We ran WC on Al4CoIr2 (P4/mmm) and found that its electronic density of states near the Fermi level (within about 0.2 eV) is 0.416 states/eV per atom, its degree of spin polarisation around EF is 27.62 % and its maximum local spin moment is 0.464 μ_B.